Simulation summary

Task: estimate the PBEsol result for a (100)-oriented surface of monoclinic Sn$_5$SSe$_4$ (space group C2/m, monoclinic) (film 12.1 angstroms in thickness).
Answer: ionization potential 4.78 eV

Task: estimate the HSE06 result for a (110)-oriented surface of tetragonal Mg$_2$NbPd$_3$ (space group P4/mmm, tetragonal) (film 10.3 angstroms in thickness) (remark: doubtful).
Answer: mean density of states in a window of roughly ±0.2 eV centred on E$_F$ 0.379 states/eV per atom

Task: estimate the OFR2 result for Mg2In9Ga (space group P4/mmm).
Answer: mean density of states in a window of roughly ±0.4 eV centred on E$_F$ 0.464 states/eV per atom

Task: estimate the HSE06 result for a (100)-oriented surface of tetragonal Ti$_5$IrGa$_2$ (space group I4/mmm, tetragonal) (film 6.8 angstroms in thickness).
Answer: WF 4.48 eV

Q: What does HSE12+SOC give for a (110)-oriented surface of orthorhombic RbAlS$_2$ (space group Ama2, orthorhombic) (film 10.5 angstroms in thickness)?
A: The computed E$_{gap}$ is 3.92 eV.

Q: What does PBEsol give for hexagonal BaIrGa$_2$ (space group P6$_3$/mmc, hexagonal)?
A: The formation energy per atom is -0.49 eV per atom.

Task: estimate the r2SCAN result for a (10-10)-oriented surface of trigonal IrPt$_2$ (space group P-3m1, trigonal) (film 12.0 angstroms in thickness).
Answer: mean density of states in a window of roughly ±0.2 eV centred on E$_F$ 1.438 states/eV per atom

Task: estimate the PBEsol result for a (010)-oriented surface of orthorhombic Ru$_3$GaAl$_2$ (space group Cmmm, orthorhombic) (film 6.3 angstroms in thickness).
Answer: mean density of states in a window of roughly ±0.2 eV centred on E$_F$ 1.030 states/eV per atom

Task: estimate the LDA result for a neutral Al vacancy defect (site 1 of 6) in orthorhombic GaAl$_6$P$_2$As$_5$ (space group Imm2, orthorhombic) (calculated in a cell of 28 atoms) (remark: doubtful: the cell, or its vacuum, may be too small for this result).
Answer: computed largest gap near E$_F$ 0.756 eV

Q: What does SCAN give for triclinic Al$_5$InGa$_2$Sb$_4$As$_4$ (space group P1, triclinic)?
A: The computed E$_{gap}$ is 0.29 eV.

Q: What does r2SCAN+D3(BJ) give for a (010)-oriented surface of orthorhombic YWB$_4$ (space group Pbam, orthorhombic) (film 11.6 angstroms in thickness)?
A: The WF is 4.36 eV.

Q: What does r2SCAN give for a neutral Cl vacancy defect (4-fold site) in triclinic KGeCl$_3$ (potassium trichlorogermanate) (space group P-1, triclinic) (calculated in a cell of 30 atoms)?
A: The net μ$_{spin}$ per cell is 1 Bohr magnetons and the max. atomic spin moment m$_s$ is 0.223 Bohr magnetons.